Formula; Case; Functional; Remark; Result
hydroxylated monoclinic HfO2(-111), with 2.3 terminal OH and 2.3 bridging OH per nm²; "Cl atom (bonded to Zr, and to Hf of the surface; one of 2 alike) of intact adsorbed ZrCl4, coverage 0.76 per nm²"; r2SCAN on r2SCAN+rVV10 geometries; "at best metastable, as a reacted form is lower; a bond of the surface opens"; "ground-state partial charge on Cl from Bader analysis -0.67 e; Cl Bader charge (core-hole state, incl. hole charge) 0.03 e; increase in the adsorbate's Bader electron population with the core hole (an overestimate of the charge transfer) 0.22; CLS_max − CLS_min for Cl 2p3/2 over like atoms (initial state) 0.30 eV"
O-covered Ir(111) (0.25 ML, fcc sites, 2×2); Cl atom (bonded to Si) of intact adsorbed SiHCl3, 0.98 nm⁻² coverage; r2SCAN on r2SCAN+rVV10 geometries; "partly dissociated, with a bond stretched by over 18%; at best metastable, as a reacted form is lower"; "ground-state partial charge on Cl from Bader analysis -0.70 e; Cl Bader charge (core-hole state, incl. hole charge) -0.04 e; increase in the adsorbate's Bader electron population with the core hole (an overestimate of the charge transfer) 0.62"
α-cristobalite SiO2(101) with 4.9 Q³ silanols/nm²; "Cl atom (in Cl2MoO; bonded to Mo) of the adsorbed product of the step O-MoOCl3* + H → O-MoOCl2* + HCl (earlier: MoOCl4 binds at O-H and loses Cl as HCl), 0.61 nm⁻² coverage"; r2SCAN on r2SCAN+rVV10 geometries; the product may have lower forms; "ground-state partial charge on Cl from Bader analysis -0.50 e; Cl Bader charge (core-hole state, incl. hole charge) 0.12 e; increase in the adsorbate's Bader electron population with the core hole (an overestimate of the charge transfer) 0.19"
pristine NiSi(010) in the Pnma setting with b as the smallest lattice parameter; Cl atom (bonded to Ti, and to Ni of the surface) of intact adsorbed TiCl4, 0.89 nm⁻² coverage; r2SCAN on r2SCAN+rVV10 geometries; "the thin slab distorts; the surface is metastable, as it has a lower form; may be in another magnetic state; at best metastable, as a reacted form is lower"; "ground-state partial charge on Cl from Bader analysis -0.59 e; Cl Bader charge (core-hole state, incl. hole charge) -0.04 e; increase in the adsorbate's Bader electron population with the core hole (an overestimate of the charge transfer) 0.72"
clean Mo(110); "Cl atom (bonded to 3 Mo of the surface; one of 3 alike) of reacted SiCl4 (split into ClSi (on Mo) and 3 × Cl (on Mo)), 0.89 nm⁻² coverage"; r2SCAN on r2SCAN+rVV10 geometries; other products may be lower; "ground-state partial charge on Cl from Bader analysis -0.62 e; Cl Bader charge (core-hole state, incl. hole charge) -0.10 e; increase in the adsorbate's Bader electron population with the core hole (an overestimate of the charge transfer) 0.57; CLS_max − CLS_min for Cl 2p3/2 over like atoms (initial state) 0.08 eV"
bare Si(100), with buckled dimers (p(2×2)); "Cl atom (bonded to Ta, and to Si of the surface; one of 2 alike) of intact adsorbed TaCl5, coverage 0.85 per nm²"; r2SCAN on r2SCAN+rVV10 geometries; "partly dissociated, with a bond stretched by over 18%; at best metastable, as a reacted form is lower"; "ground-state partial charge on Cl from Bader analysis -0.70 e; Cl Bader charge (core-hole state, incl. hole charge) -0.06 e; increase in the adsorbate's Bader electron population with the core hole (an overestimate of the charge transfer) 0.27; CLS_max − CLS_min for Cl 2p3/2 over like atoms (initial state) 0.20 eV"
a-Al2O3 with OH coverage of 7.2 nm⁻²; "Cl atom (bonded to In; Cl-In 2.45 Å) of intact adsorbed InCl3, 0.90 nm⁻² coverage"; r2SCAN on r2SCAN+rVV10 geometries; "one small patch, and a learned potential made the glass; the surface is metastable, as it has a lower form; a bond of the surface opens"; "ground-state partial charge on Cl from Bader analysis -0.66 e; Cl Bader charge (core-hole state, incl. hole charge) 0.04 e; increase in the adsorbate's Bader electron population with the core hole (an overestimate of the charge transfer) 0.18"